DFT results

Crystal & Space group & Method & Frequency of the lowest Γ-point optical mode (negative values denote imaginary frequencies) [cm⁻¹] \\
\hline
Mg$_{4}$Pt$_{2}$PdZn & R$\bar{3}$m & PBEsol & 65.31 \\